PBEsol+DMFT run on tetragonal Fe3Co2(110) surface [P4/mmm, tetragonal], 4.0 Å film finished: largest paramagnetic-state d-shell local moment at long times = 2.607 μB, maximum instantaneous local moment of a d shell = 2.800 μB
PBEsol+DMFT run on orthorhombic LaNiAu2(110) surface [Cmcm, orthorhombic], 11.5 Å film finished: largest paramagnetic-state d-shell local moment at long times = 0.238 μB, maximum instantaneous local moment of a d shell = 0.985 μB, quasiparticle mass enhancement factor m*/mb = 1.348
PBEsol+DMFT run on PdCoO2 delafossite, neutral interstitial carbon atom (C_i), 28-atom cell finished: largest paramagnetic-state d-shell local moment at long times = 0.169 μB, maximum instantaneous local moment of a d shell = 1.026 μB
PBEsol+DMFT run on α-BiFeO3, manganese dopant on a bismuth site (MnBi), 1 in 6 finished: largest paramagnetic-state d-shell local moment at long times = 4.739 μB, maximum instantaneous local moment of a d shell = 4.764 μB
PBEsol+DMFT run on Cd4FeOSe4 [I-4] finished: largest paramagnetic-state d-shell local moment at long times = 3.434 μB, maximum instantaneous local moment of a d shell = 3.493 μB
PBEsol+DMFT run on Fe2Co3, (0001) film, about 10 Å thick ({111} on the underlying cubic axes), with Mn for the outermost Fe finished: largest paramagnetic-state d-shell local moment at long times = 2.050 μB, maximum instantaneous local moment of a d shell = 2.819 μB
PBEsol+DMFT run on cubic CrAl7 [Fm-3m, cubic] finished: largest paramagnetic-state d-shell local moment at long times = 3.047 μB, maximum instantaneous local moment of a d shell = 3.400 μB
PBEsol+DMFT run on cubic MnRh2Ga(110) surface [Fm-3m, cubic], 6.3 Å film finished: largest paramagnetic-state d-shell local moment at long times = 4.063 μB, maximum instantaneous local moment of a d shell = 4.148 μB